DFT results

We ran rev-vdW-DF2 on subsurface interstitial H under the Si/Ti-terminated C54-TiSi2(131) surface (axes a < b < c, 1.4 H atoms/nm², most stable site 2.15 to 4.3 Å deep) and found that its signed vertical distance of H above the clean slab's top atoms is -3.53 angstrom, its nearest-neighbor H–Si distance is 1.79 angstrom, its nearest-neighbor H–Ti distance is 1.83 angstrom and its net Bader charge of H is -0.57 e.